Relaxed structures from a DFT study of these cases:
- a regular Si-Si bond with added H near the interface of SiO2 on relaxed Si0.25Ge0.75(001)
- a regular Si-Si bond near the interface of SiO2 on relaxed Si0.25Ge0.75(001)

They can include metastable forms and reference structures, such as a clean host or a free molecule. Learned potentials proposed many of the starting structures, and made any amorphous part.

A periodic cell (Ge70H5O72Si66, charge -1), relaxed in r2SCAN:
213
Lattice="11.2212 0 0 0 11.2212 0 0.0683 0.5976 30.4881" pbc="T T T"
O 10.655 5.539 0.157
O 3.646 11.209 0.165
O 11.168 0.241 0.422
Ge 6.761 1.195 0.529
Ge 1.72 7.423 0.536
O 5.389 9.35 0.47
H 3.576 2.403 0.582
Si 0.87 1.537 0.743
Si 6.694 6.414 0.749
Si 4.859 4.817 0.766
Si 9.658 4.499 0.912
Si 10.123 10.297 0.907
Si 3.082 1.131 1.226
Si 5.871 8.399 1.727
Ge 2.945 5.794 1.9
Ge 5.779 2.966 2.005
Ge 8.379 0.161 2.074
Ge 0.21 8.667 2.072
Ge 11.017 3.013 2.174
Ge 8.344 5.788 2.331
Ge 1.727 10.213 3.243
Ge 4.205 1.593 3.305
Ge 1.463 4.392 3.346
Ge 4.284 7.287 3.313
Ge 7.051 9.809 3.345
Ge 9.905 7.285 3.43
Ge 9.719 1.556 3.594
Ge 7.088 4.233 3.628
Si 2.838 2.973 4.747
Si 2.847 8.656 4.73
Ge 5.56 11.272 4.69
Ge 0.035 5.773 4.797
Ge 5.575 5.752 4.798
Si 8.492 8.6 4.84
Ge 0.057 11.279 4.756
Si 8.45 2.932 5.032
Ge 1.425 1.569 6.127
Ge 1.48 7.218 6.135
Ge 6.97 1.479 6.19
Si 4.173 4.35 6.167
Si 9.878 4.368 6.234
Ge 7.067 7.164 6.157
Si 4.207 9.937 6.162
Si 9.844 9.982 6.197
Ge 2.843 0.147 7.545
Ge 5.632 8.588 7.549
Ge 0.049 2.967 7.585
Ge 5.576 2.952 7.559
Ge 2.816 5.756 7.566
Ge 8.462 5.757 7.59
Ge 0.021 8.582 7.567
Ge 8.438 11.337 7.59
Ge 4.194 1.568 9.018
Ge 9.834 1.568 8.993
Ge 1.443 4.35 9.021
Ge 7.046 4.323 8.988
Ge 4.219 7.183 8.977
Ge 9.829 7.191 9.018
Ge 7.04 9.947 9.016
Ge 1.449 9.964 9.002
Si 2.843 2.985 10.413
Si 8.467 2.963 10.388
Ge 5.606 5.743 10.379
Ge 11.212 5.731 10.411
Si 2.853 8.576 10.393
Si 8.429 8.583 10.403
Ge 5.626 11.371 10.415
Ge 11.237 11.365 10.415
Si 9.801 9.957 11.747
Ge 1.454 1.602 11.801
Ge 7.078 1.594 11.793
Si 9.815 4.323 11.785
Si 4.21 4.361 11.775
Ge 1.446 7.151 11.761
Ge 7.022 7.174 11.771
Si 4.229 9.955 11.764
Ge 8.417 5.722 13.149
Ge 11.176 8.54 13.092
Ge 5.654 3.049 13.166
Ge 11.237 3.002 13.221
Ge 2.821 5.712 13.206
Ge 5.583 8.566 13.191
Ge 2.897 11.38 13.157
Ge 8.478 11.363 13.189
Ge 1.381 9.957 14.423
Ge 4.335 1.602 14.581
Ge 9.835 1.6 14.639
Ge 9.827 7.09 14.556
Ge 4.133 7.184 14.636
Ge 7.079 9.916 14.582
Ge 1.444 4.339 14.73
Ge 6.993 4.459 14.685
Si 8.506 8.532 15.939
Si 2.659 8.596 15.916
Si 8.422 3.02 15.988
Ge 0.076 11.349 15.96
Ge 5.754 11.362 16.003
Si 2.883 2.872 16.05
Ge 11.237 5.82 16.133
Ge 5.56 5.922 16.144
Ge 3.762 10.369 17.034
Si 2.036 0.862 17.128
Si 10.305 9.519 17.123
Si 0.83 7.841 17.247
Si 7.214 1.549 17.34
Si 4.268 4.299 17.386
Si 7.05 7.396 17.428
Ge 9.894 4.215 17.487
H 10.909 3.173 17.983
O 8.424 0.916 18.296
O 7.727 6.289 18.403
Si 5.555 2.669 18.546
O 3.294 5.085 18.502
O 6.478 8.56 18.459
H 3.953 10.016 18.506
O 9.895 9.952 18.669
O 1.858 0.811 18.792
O 1.036 7.715 18.896
O 4.367 1.618 18.992
Si 8.881 5.518 19.225
Si 9.005 11.096 19.39
O 0.881 5.226 19.645
Si 2.926 1.594 19.724
Si 2.373 4.634 19.756
O 9.945 6.632 19.765
O 2.274 3.051 19.861
O 6.262 3.153 19.926
Si 0.327 6.719 19.955
Si 6.641 9.175 19.95
O 7.696 10.392 20.045
O 9.95 0.631 20.494
O 8.161 4.851 20.526
O 5.196 9.705 20.493
Si 6.724 4.261 20.988
O 5.566 5.391 21.03
O 7.134 8.024 21
O 3.179 0.999 21.189
O 2.964 5.146 21.158
O 3.993 7.51 21.288
O 0.685 7.184 21.455
Si 4.223 5.966 21.707
Si 4.415 9.003 21.738
Si 10.545 11.491 21.971
O 3.109 9.826 22.195
O 10.024 9.983 22.204
O 0.938 11.458 22.193
O 6.892 3.504 22.395
Si 2.547 11.344 22.378
Si 6.919 8.005 22.609
O 5.537 8.825 22.924
Si 0.495 6.887 23.028
O 9.923 1.284 23.061
O 6.829 6.484 23.13
O 10.966 5.474 23.273
O 4.209 5.79 23.313
O 8.144 8.651 23.391
Si 9.66 9.134 23.516
O 10.753 7.984 23.696
O 3.093 0.645 23.808
O 1.908 6.929 23.791
Si 6.58 3.056 23.91
O 5.229 2.185 24.008
Si 9.387 1.982 24.421
O 7.777 2.098 24.406
O 10.004 3.453 24.511
Si 3.192 6.255 24.488
Si 10.141 5.042 24.601
Si 7.115 5.912 24.625
O 8.713 5.777 24.734
Si 4.116 1.362 24.848
O 6.474 4.428 24.783
O 9.675 10.025 24.825
O 2.806 4.963 25.357
O 3.907 7.355 25.424
O 9.832 1.172 25.746
O 3.253 2.413 25.707
O 6.508 6.982 25.685
O 10.97 5.473 25.912
O 4.821 11.549 25.885
Si 10.255 10.863 26.039
O 0.652 10.726 26.127
Si 3.243 3.847 26.436
Si 5.167 7.571 26.421
O 5.203 9.138 26.816
O 4.668 4.178 27.11
Si 4.572 10.591 27.185
O 9.626 10.267 27.404
O 2.964 10.54 27.407
Si 10.713 5.213 27.485
Si 1.445 11.041 27.518
O 2.191 3.808 27.63
O 1.24 1.393 27.776
O 10.855 3.613 27.768
O 4.992 6.706 27.774
O 9.225 5.708 27.902
Si 5.264 5.17 28.236
Si 1.017 2.911 28.258
O 6.838 4.805 28.312
O 0.606 6.07 28.295
O 5.237 11.136 28.568
O 0.691 10.225 28.695
Si 10.355 9.73 28.751
O 10.412 8.132 28.905
Si 8.099 5.499 29.047
Si 0.25 7.058 29.548
O 4.584 4.986 29.684
O 7.541 6.875 29.742
H 7.558 2.361 29.804
O 1.077 2.998 29.846
O 9.537 10.344 29.991
O 8.731 4.529 30.2
Si 5.215 11.367 30.204
H 2.808 9.018 30.475

A periodic cell (Ge70H5O72Si66, charge -1), relaxed in r2SCAN:
213
Lattice="11.2212 0 0 0 11.2212 0 0.0683 0.5976 30.4881" pbc="T T T"
H 2.677 8.419 0.032
O 10.599 5.531 0.085
O 3.539 11.205 0.406
O 11.114 0.248 0.502
Ge 6.67 1.106 0.527
Ge 1.659 7.395 0.526
Si 7.785 7.376 0.525
O 5.175 9.263 0.56
H 2.997 3.033 0.65
Si 4.008 4.109 0.723
Si 0.925 1.459 0.829
Si 10.03 10.292 0.85
Si 9.632 4.541 0.945
Si 5.933 8.281 1.667
Si 2.756 0.404 1.821
Ge 5.692 2.918 1.919
Ge 2.839 5.795 1.955
Ge 0.07 8.599 1.989
Ge 8.308 0.111 2.067
Ge 11.033 3.039 2.119
Ge 8.352 5.916 2.298
Ge 4.309 7.265 3.248
Ge 4.203 1.581 3.349
Ge 1.572 10.02 3.295
Ge 1.405 4.39 3.405
Ge 7.009 9.751 3.351
Ge 9.684 1.575 3.501
Ge 7.022 4.295 3.478
Ge 9.93 7.241 3.53
Ge 0.024 0.127 4.739
Si 2.897 8.602 4.722
Ge 5.587 11.27 4.716
Si 2.833 2.986 4.766
Ge 5.549 5.749 4.759
Si 8.398 2.972 4.914
Ge 0.042 5.758 4.892
Si 8.49 8.603 4.852
Ge 1.428 1.577 6.134
Ge 7.052 7.15 6.14
Ge 6.994 1.509 6.164
Si 4.18 4.363 6.171
Si 9.818 4.351 6.222
Ge 1.495 7.231 6.165
Si 4.203 9.945 6.16
Si 9.854 9.981 6.187
Ge 5.622 8.577 7.54
Ge 5.583 2.954 7.552
Ge 11.233 2.962 7.572
Ge 8.432 5.75 7.593
Ge 2.838 5.77 7.581
Ge 0.019 8.592 7.578
Ge 2.83 11.358 7.551
Ge 8.459 11.362 7.572
Ge 4.192 1.57 9.007
Ge 9.835 1.564 9.01
Ge 7.033 4.321 9.001
Ge 1.427 4.355 8.999
Ge 4.231 7.187 8.999
Ge 9.815 7.188 9.009
Ge 1.444 9.963 9.018
Ge 7.044 9.956 8.985
Si 2.832 2.989 10.398
Si 8.462 2.963 10.395
Ge 5.605 5.741 10.4
Ge 11.204 5.733 10.406
Si 2.853 8.576 10.404
Si 8.42 8.588 10.391
Ge 5.628 11.37 10.402
Ge 11.236 11.364 10.431
Si 9.793 9.952 11.749
Ge 1.455 1.607 11.804
Ge 7.072 1.591 11.795
Si 9.813 4.324 11.788
Si 4.198 4.358 11.778
Ge 1.44 7.148 11.764
Ge 7.024 7.179 11.777
Si 4.232 9.958 11.765
Ge 11.171 8.538 13.095
Ge 5.645 3.046 13.169
Ge 11.235 3.003 13.227
Ge 2.814 5.708 13.214
Ge 8.417 5.722 13.152
Ge 5.58 8.566 13.196
Ge 2.9 11.384 13.158
Ge 8.474 11.361 13.193
Ge 1.382 9.958 14.424
Ge 4.331 1.602 14.592
Ge 9.835 1.596 14.645
Ge 9.829 7.083 14.562
Ge 4.13 7.182 14.64
Ge 7.075 9.916 14.586
Ge 1.44 4.335 14.741
Ge 6.989 4.457 14.688
Si 8.504 8.526 15.935
Si 2.657 8.595 15.92
Si 8.419 3.018 15.995
Ge 0.08 11.347 15.969
Ge 5.748 11.359 16.009
Si 2.88 2.87 16.066
Ge 11.235 5.814 16.145
Ge 5.557 5.919 16.15
Ge 3.761 10.365 17.045
Si 2.038 0.858 17.149
Si 10.306 9.507 17.116
Si 7.21 1.543 17.343
Si 0.833 7.832 17.258
Si 4.264 4.3 17.402
Si 7.052 7.396 17.428
Ge 9.89 4.212 17.499
H 10.906 3.169 17.993
O 8.415 0.891 18.29
O 7.734 6.294 18.406
O 3.301 5.082 18.529
O 6.479 8.564 18.454
H 3.959 10.005 18.514
Si 5.559 2.671 18.554
O 9.889 9.926 18.661
O 1.868 0.811 18.814
O 1.038 7.713 18.909
O 4.373 1.621 19.005
Si 8.883 5.523 19.236
Si 9.01 11.077 19.383
Si 2.937 1.596 19.747
O 0.889 5.231 19.674
Si 2.38 4.635 19.787
O 9.95 6.633 19.777
O 2.281 3.051 19.887
O 6.267 3.167 19.928
Si 0.331 6.723 19.978
Si 6.647 9.161 19.953
O 7.711 10.372 20.059
O 9.982 0.622 20.455
O 8.16 4.863 20.538
O 5.207 9.695 20.505
Si 6.725 4.267 21.001
O 7.127 7.987 20.983
O 5.564 5.393 21.054
O 3.205 1.006 21.213
O 2.967 5.145 21.191
O 3.992 7.51 21.321
O 0.677 7.195 21.479
Si 4.225 5.966 21.742
Si 4.436 9 21.762
Si 10.575 11.475 21.931
O 10.062 9.959 22.137
O 3.147 9.839 22.236
O 0.964 11.454 22.193
O 6.895 3.503 22.4
Si 2.573 11.355 22.407
Si 6.94 7.969 22.596
O 5.573 8.806 22.93
O 9.925 1.262 23.007
O 6.857 6.459 23.148
Si 0.529 6.934 23.065
O 4.223 5.793 23.35
O 8.192 8.607 23.335
O 11.024 5.522 23.357
Si 9.681 9.15 23.471
O 10.806 8.047 23.737
O 3.104 0.664 23.843
O 1.958 7.007 23.793
Si 6.601 3.048 23.916
O 5.23 2.213 24.023
O 7.76 2.02 24.37
Si 9.373 1.97 24.351
O 9.9 3.474 24.353
Si 3.217 6.313 24.516
Si 10.147 5.025 24.624
Si 7.164 5.919 24.654
O 9.612 10.116 24.725
O 6.57 4.413 24.808
O 8.767 5.849 24.787
Si 4.117 1.41 24.879
O 2.773 5.054 25.406
O 3.953 7.414 25.433
O 9.879 1.224 25.695
O 3.257 2.501 25.684
O 6.536 6.99 25.702
O 10.969 5.229 25.986
O 0.637 10.698 26.019
Si 10.246 10.892 25.954
O 4.813 11.634 25.964
Si 3.241 3.915 26.449
Si 5.213 7.622 26.434
O 5.277 9.197 26.815
O 4.666 4.277 27.104
Si 4.546 10.6 27.206
O 9.62 10.264 27.301
O 2.936 10.432 27.281
Si 1.447 11.005 27.4
O 1.307 1.369 27.629
Si 10.713 5.092 27.573
O 2.212 3.811 27.665
O 5.014 6.789 27.8
O 9.207 5.551 27.947
O 10.922 3.539 28.027
Si 1.128 2.816 28.309
Si 5.222 5.251 28.277
O 0.579 6.084 28.267
O 6.767 4.824 28.434
O 0.691 10.236 28.603
Si 10.349 9.77 28.663
O 5.027 11.126 28.675
O 10.384 8.173 28.866
Si 8.072 5.489 29.114
Si 0.2 7.075 29.505
O 4.433 5.102 29.662
O 7.619 6.931 29.686
H 7.434 2.255 29.773
O 9.555 10.496 29.845
O 1.4 2.693 29.874
O 8.647 4.529 30.307
Si 5.057 11.296 30.325

A periodic cell (Ge70H5O72Si66, charge +1), relaxed in r2SCAN:
213
Lattice="11.2212 0 0 0 11.2212 0 0.0683 0.5976 30.4881" pbc="T T T"
O 10.573 5.568 0.094
O 5.562 9.227 0.238
O 11.171 0.301 0.34
Ge 6.719 1.228 0.502
Ge 1.669 7.42 0.471
O 3.696 10.942 0.583
Si 4.782 4.803 0.711
Si 1.025 1.452 0.795
Si 6.706 6.31 0.758
Si 10.105 10.365 0.807
Si 9.662 4.477 0.88
Si 5.945 8.28 1.823
Si 2.785 0.328 1.866
Ge 5.658 2.938 1.947
Ge 2.895 5.804 1.856
Ge 8.375 0.193 2.016
Ge 0.106 8.639 1.955
Ge 11.092 3.014 2.084
Ge 8.349 5.714 2.351
Ge 4.171 1.6 3.348
Ge 1.458 4.403 3.336
Ge 4.268 7.239 3.297
Ge 7.056 9.86 3.322
Ge 1.568 10.013 3.337
Ge 9.873 7.274 3.425
Ge 9.73 1.605 3.513
Ge 7.015 4.18 3.604
Ge 5.584 0.095 4.711
Ge 0.035 0.135 4.758
Si 2.826 3.009 4.765
Ge 5.58 5.738 4.808
Ge 0.035 5.783 4.784
Si 2.91 8.622 4.763
Si 8.477 8.609 4.822
Si 8.447 2.931 4.995
Ge 1.436 1.597 6.142
Ge 1.475 7.216 6.137
Ge 7.007 1.486 6.204
Si 4.171 4.361 6.184
Si 9.863 4.38 6.208
Ge 7.063 7.175 6.152
Si 4.232 9.969 6.168
Si 9.85 9.981 6.176
Ge 2.845 0.158 7.552
Ge 0.029 2.984 7.579
Ge 5.592 2.961 7.56
Ge 2.821 5.77 7.578
Ge 8.462 5.765 7.583
Ge 0.025 8.594 7.564
Ge 5.633 8.594 7.553
Ge 8.465 11.34 7.596
Ge 4.204 1.578 9.017
Ge 9.842 1.576 9.002
Ge 7.05 4.336 8.989
Ge 1.436 4.359 9.016
Ge 4.223 7.195 8.986
Ge 9.832 7.197 9.012
Ge 1.45 9.975 9.004
Ge 7.051 9.952 9.012
Si 2.843 2.995 10.405
Si 8.467 2.971 10.386
Ge 11.213 5.74 10.411
Ge 5.61 5.753 10.384
Si 2.853 8.586 10.395
Si 8.434 8.587 10.401
Ge 0.024 11.376 10.422
Ge 5.636 11.379 10.412
Si 9.805 9.962 11.746
Ge 1.462 1.612 11.804
Ge 7.081 1.603 11.794
Si 9.816 4.329 11.784
Si 4.211 4.367 11.773
Ge 1.449 7.158 11.762
Ge 7.029 7.182 11.776
Si 4.233 9.964 11.761
Ge 8.419 5.724 13.149
Ge 11.178 8.544 13.092
Ge 11.239 3.01 13.221
Ge 5.654 3.056 13.165
Ge 2.823 5.717 13.206
Ge 5.584 8.574 13.191
Ge 2.904 11.388 13.158
Ge 8.482 11.369 13.187
Ge 1.386 9.96 14.421
Ge 4.336 1.611 14.583
Ge 9.838 1.604 14.638
Ge 9.831 7.089 14.556
Ge 4.136 7.189 14.636
Ge 7.081 9.925 14.58
Ge 1.444 4.345 14.731
Ge 6.994 4.465 14.687
Si 8.505 8.531 15.929
Si 2.661 8.598 15.917
Si 2.88 2.877 16.049
Si 8.427 3.026 15.987
Ge 0.078 11.348 15.955
Ge 5.753 11.371 15.999
Ge 11.239 5.821 16.138
Ge 5.56 5.924 16.145
Ge 3.767 10.373 17.03
Si 2.037 0.862 17.123
Si 10.307 9.511 17.11
Si 7.213 1.557 17.337
Si 0.836 7.839 17.259
Si 4.263 4.304 17.389
Si 7.055 7.396 17.427
Ge 9.903 4.212 17.491
H 10.923 3.167 17.969
O 8.423 0.9 18.269
O 7.741 6.284 18.387
Si 5.549 2.674 18.546
O 3.302 5.088 18.513
O 6.483 8.556 18.456
H 3.969 10.017 18.499
O 9.885 9.934 18.649
O 1.858 0.807 18.782
O 1.032 7.716 18.907
O 4.364 1.614 18.971
Si 8.886 5.516 19.227
Si 9.004 11.085 19.369
Si 2.927 1.593 19.715
O 0.896 5.233 19.666
O 2.272 3.047 19.847
Si 2.383 4.63 19.771
O 9.948 6.627 19.771
O 6.222 3.183 19.93
Si 0.329 6.72 19.975
Si 6.647 9.168 19.951
O 7.699 10.389 20.037
O 9.966 0.625 20.451
O 8.159 4.844 20.519
O 5.204 9.699 20.497
Si 6.714 4.282 20.989
O 5.586 5.442 21.045
O 7.142 8.012 20.995
O 3.188 0.998 21.178
O 2.989 5.114 21.179
O 3.951 7.516 21.257
O 0.669 7.176 21.484
Si 4.223 5.987 21.704
Si 4.409 8.993 21.73
Si 10.552 11.472 21.924
O 10.042 9.957 22.145
O 3.121 9.833 22.207
O 0.94 11.457 22.173
O 6.863 3.522 22.395
Si 2.547 11.348 22.364
Si 6.929 7.991 22.604
O 5.523 8.767 22.917
O 9.896 1.243 23.013
Si 0.507 6.928 23.067
O 6.909 6.476 23.159
O 4.231 5.859 23.32
O 11.037 5.504 23.392
O 8.133 8.689 23.377
Si 9.654 9.157 23.48
O 10.744 8.015 23.723
O 3.078 0.665 23.801
O 1.934 7.032 23.808
Si 6.573 3.067 23.908
O 5.18 2.265 24.041
Si 9.318 1.966 24.332
O 9.825 3.475 24.322
O 7.705 2.003 24.351
Si 3.209 6.327 24.485
Si 10.139 5.003 24.638
Si 7.188 5.932 24.661
Si 4.074 1.406 24.838
O 6.585 4.429 24.811
O 9.657 10.101 24.758
O 8.789 5.867 24.856
O 2.788 5.027 25.336
O 3.928 7.398 25.463
O 9.817 1.247 25.702
O 3.194 2.447 25.699
O 6.53 6.998 25.712
O 4.766 11.592 25.905
O 10.981 5.104 26.011
Si 10.222 10.931 25.976
O 0.617 10.789 26.091
Si 3.219 3.895 26.39
Si 5.197 7.601 26.437
O 5.235 9.173 26.889
O 4.659 4.225 27.049
Si 4.504 10.603 27.162
O 9.583 10.312 27.337
O 2.908 10.449 27.357
Si 1.42 11.039 27.475
O 2.198 3.862 27.62
Si 10.746 5.076 27.596
O 1.33 1.389 27.795
O 5.029 6.743 27.809
O 9.243 5.591 27.951
O 10.963 3.572 28.206
Si 5.243 5.179 28.203
O 6.805 4.772 28.334
O 0.591 6.111 28.26
Si 1.202 2.874 28.391
O 5.039 11.2 28.618
Si 10.305 9.763 28.672
O 0.644 10.234 28.652
O 10.336 8.165 28.864
Si 8.081 5.437 29.056
Si 0.177 7.089 29.485
O 4.522 4.963 29.639
H 7.43 2.34 29.71
O 7.54 6.838 29.747
O 1.639 2.804 29.944
O 9.495 10.399 29.918
H 5.92 9.285 29.974
O 8.666 4.48 30.25
Si 5.142 11.439 30.23
H 2.755 9.032 30.435

A periodic cell (Ge70H5O72Si66, net moment 1 μB), relaxed in HSE06:
213
Lattice="11.2212 0 0 0 11.2212 0 0.0683 0.5976 30.4881" pbc="T T T"
O 10.597 5.531 0.067
O 11.156 0.311 0.388
O 3.574 11.163 0.432
Ge 6.677 1.139 0.486
Ge 1.645 7.414 0.484
O 5.268 9.272 0.494
Si 4.535 4.653 0.695
H 5.569 5.738 0.7
Si 7.612 7.151 0.669
Si 0.991 1.482 0.823
Si 10.088 10.371 0.829
Si 9.681 4.5 0.922
Si 5.913 8.388 1.72
Si 2.778 0.385 1.825
Ge 5.648 2.904 1.89
Ge 2.8 5.781 1.897
Ge 8.34 0.178 2.031
Ge 0.105 8.649 1.969
Ge 11.067 3.021 2.121
Ge 8.457 5.813 2.373
Ge 4.293 7.239 3.224
Ge 4.189 1.598 3.346
Ge 7.05 9.829 3.348
Ge 1.594 10.036 3.308
Ge 1.423 4.394 3.392
Ge 9.7 1.596 3.513
Ge 6.993 4.255 3.486
Ge 9.961 7.298 3.519
Ge 0.042 0.145 4.741
Ge 5.603 0.096 4.711
Si 2.937 8.622 4.716
Si 2.844 3.007 4.768
Ge 5.568 5.767 4.754
Si 8.498 8.629 4.843
Si 8.417 2.991 4.927
Ge 0.07 5.79 4.867
Ge 1.443 1.597 6.135
Ge 7.068 7.172 6.131
Ge 7.012 1.528 6.173
Si 4.195 4.379 6.164
Si 9.844 4.384 6.207
Ge 1.527 7.243 6.154
Si 4.236 9.97 6.15
Si 9.871 9.998 6.18
Ge 2.852 0.154 7.542
Ge 5.643 8.597 7.534
Ge 8.478 0.155 7.571
Ge 0.027 2.986 7.564
Ge 5.599 2.977 7.55
Ge 2.858 5.783 7.579
Ge 8.454 5.772 7.581
Ge 0.045 8.608 7.564
Ge 4.211 1.586 9.002
Ge 9.853 1.585 9.002
Ge 7.055 4.342 8.993
Ge 1.445 4.368 8.994
Ge 4.248 7.206 8.992
Ge 9.839 7.205 8.998
Ge 1.464 9.981 9.009
Ge 7.064 9.969 8.982
Si 2.848 3.002 10.392
Si 8.478 2.979 10.385
Ge 11.223 5.747 10.397
Ge 5.624 5.76 10.39
Si 2.868 8.592 10.395
Si 8.442 8.601 10.383
Ge 0.034 11.383 10.42
Ge 5.646 11.384 10.395
Si 9.813 9.966 11.737
Ge 1.472 1.619 11.799
Ge 7.09 1.604 11.784
Si 9.828 4.337 11.774
Si 4.216 4.372 11.764
Ge 1.459 7.162 11.755
Ge 7.043 7.194 11.77
Si 4.248 9.97 11.753
Ge 8.434 5.731 13.142
Ge 11.186 8.548 13.084
Ge 2.917 11.391 13.149
Ge 11.247 3.017 13.214
Ge 5.661 3.058 13.154
Ge 2.832 5.72 13.201
Ge 5.593 8.579 13.188
Ge 8.49 11.369 13.178
Ge 1.399 9.961 14.414
Ge 4.347 1.612 14.575
Ge 9.846 1.605 14.629
Ge 9.842 7.095 14.553
Ge 4.143 7.194 14.635
Ge 7.093 9.925 14.576
Ge 1.452 4.35 14.725
Ge 7.006 4.464 14.675
Si 8.513 8.53 15.93
Si 2.663 8.6 15.918
Ge 0.092 11.353 15.941
Si 2.889 2.876 16.035
Si 8.433 3.022 15.982
Ge 5.763 11.373 15.991
Ge 11.244 5.823 16.133
Ge 5.574 5.921 16.136
Ge 3.775 10.379 17.023
Si 2.05 0.869 17.114
Si 10.317 9.519 17.097
Si 7.218 1.558 17.336
Si 0.832 7.84 17.258
Si 4.27 4.296 17.37
Si 7.072 7.383 17.428
Ge 9.917 4.202 17.481
H 10.937 3.155 17.956
O 8.412 0.909 18.29
O 7.766 6.266 18.373
Si 5.546 2.67 18.532
O 3.311 5.079 18.491
O 6.503 8.529 18.471
H 3.98 10.021 18.493
O 9.894 9.954 18.63
O 1.864 0.825 18.772
O 1.015 7.71 18.908
O 4.366 1.609 18.962
Si 8.894 5.49 19.224
Si 9.01 11.085 19.369
O 0.912 5.227 19.649
Si 2.934 1.595 19.712
Si 2.401 4.634 19.755
O 9.953 6.593 19.783
O 2.296 3.054 19.852
O 6.209 3.185 19.914
Si 0.331 6.703 19.975
Si 6.663 9.153 19.958
O 7.717 10.37 20.033
O 9.974 0.613 20.456
O 8.157 4.814 20.506
O 5.219 9.691 20.486
Si 6.714 4.258 20.986
O 7.149 8.014 21.02
O 5.6 5.426 21.068
O 3.191 1.003 21.175
O 3.006 5.137 21.151
O 3.994 7.517 21.286
O 0.668 7.145 21.486
Si 4.238 5.981 21.716
Si 4.432 9.004 21.734
Si 10.569 11.467 21.928
O 3.136 9.838 22.187
O 10.066 9.955 22.157
O 0.957 11.458 22.172
O 6.86 3.48 22.379
Si 2.563 11.35 22.366
Si 6.935 8.013 22.628
O 5.545 8.819 22.923
O 9.917 1.241 23.011
Si 0.501 6.903 23.07
O 6.875 6.507 23.192
O 4.212 5.827 23.323
O 11.011 5.494 23.393
O 8.153 8.697 23.385
Si 9.674 9.156 23.49
O 10.753 8.004 23.716
O 3.1 0.646 23.803
O 1.923 6.991 23.814
Si 6.577 3.035 23.897
O 5.202 2.213 24.045
O 7.72 1.986 24.338
Si 9.33 1.954 24.331
O 9.827 3.464 24.318
Si 3.199 6.293 24.497
Si 10.116 4.993 24.641
Si 7.159 5.917 24.676
O 6.575 4.404 24.78
O 8.76 5.846 24.842
O 9.693 10.092 24.766
Si 4.096 1.369 24.861
O 2.788 4.991 25.342
O 3.919 7.366 25.459
O 9.822 1.236 25.697
O 3.219 2.429 25.695
O 6.502 6.944 25.754
O 4.772 11.565 25.936
O 10.938 5.105 26.015
Si 10.242 10.928 25.989
O 0.633 10.805 26.104
Si 3.235 3.868 26.401
Si 5.168 7.571 26.466
O 5.225 9.143 26.865
O 4.676 4.215 27.046
Si 4.52 10.57 27.206
O 9.601 10.306 27.338
O 2.915 10.424 27.354
Si 1.442 11.029 27.491
O 2.21 3.832 27.623
Si 10.707 5.05 27.602
O 1.355 1.373 27.827
O 4.953 6.72 27.828
O 9.193 5.502 27.972
O 10.966 3.544 28.171
O 0.55 6.105 28.234
Si 5.17 5.168 28.251
Si 1.204 2.862 28.401
O 6.728 4.823 28.493
Si 10.317 9.764 28.68
O 0.659 10.214 28.651
O 5.039 11.14 28.651
O 10.334 8.167 28.869
Si 8.062 5.459 29.128
Si 0.175 7.081 29.474
O 4.327 4.884 29.602
H 7.43 2.296 29.73
O 7.655 6.931 29.713
O 9.525 10.431 29.909
O 1.58 2.835 29.962
O 8.634 4.52 30.334
Si 5.081 11.315 30.288
H 2.762 8.997 30.463
